Simulation summary

PET-OMAD-S (machine-learned potential) gives ScNbVMo [Pm] (remark: without LO-TO splitting) a highest Γ-point phonon frequency of 267 1/cm.